Simulation summary

compound	space group	case	functional	remark	result
(010) niobium dioxide surface	P21/c, no. 14	-	r2SCAN meta-GGA	-	surface formation energy 1.18 J/m^2
(101) Mn6Pd7Ge5 surface	Imm2, no. 44	slab: large	RPBE	-	O adsorption energy (RPBE) 0.56 eV
V5Cu4	I4/mmm, no. 139	-	r2SCAN meta-GGA	-	largest local moment 1.44 μ_B; spontaneous magnetization 0.00 T; abs((N_↑ − N_↓)/(N_↑ + N_↓)) at EF 0.00 %; energy of the lowest non-ferromagnetic order relative to the ferromagnetic state -52.1 meV per magnetic atom
SrLa2IrO6	P21/c	-	r2SCAN meta-GGA	-	shear modulus 41 GPa; elastic modulus (E) 112 GPa
BeSiAs2	Pna21	(210) surface	r2SCAN meta-GGA	-	surface formation energy 0.94 J/m^2
(02-21) Sr3MgGe5O14 surface	P321, no. 150	-	r2SCAN meta-GGA	-	surface formation energy 1.16 J/m^2
LiVF6	P21, no. 4	-	r²SCAN+U+rVV10	-	formation energy -2.88 eV per atom
CsSe4S5	P-1, no. 2	-	HSE06 hybrid DFT	-	calculated minimum direct band gap 1.74 eV
Co4IrPt4	Cmmm	-	r2SCAN meta-GGA	-	density ρ 16.46 g/cc; E_compound − E_competing phases 33 meV per atom; atomisation energy per atom 5.51 eV per atom; density of states at the Fermi level 0.58 per eV per atom
PmAlO3	R-3c, no. 167	-	HSE06 hybrid DFT	4f levels left out	calculated minimum direct band gap 6.06 eV
Ta6In3C4	R-3m	-	r2SCAN meta-GGA	-	magnetization M 0.00 μB per atom
(110) Mg2RhTiTaO8 surface	C2, no. 5	-	r2SCAN meta-GGA	may be polar	surface formation energy 1.31 J/m^2
KAc3GeTe3	P21/m, no. 11	-	r²SCAN+rVV10	-	density ρ 6.41 g/cc; E_compound − E_competing phases 11 meV per atom; atomisation energy per atom 4.59 eV per atom
(10-11) BaCu4Si surface	P-6m2, no. 187	-	r2SCAN meta-GGA	-	surface formation energy 0.74 J/m^2
K2HfZr3N6	Amm2, no. 38	-	HSE06 hybrid DFT	-	calculated energy band gap 2.24 eV
Ca7SnGe12O32	Cm, no. 8	-	HSE06 hybrid DFT	-	formation energy -2.12 eV per atom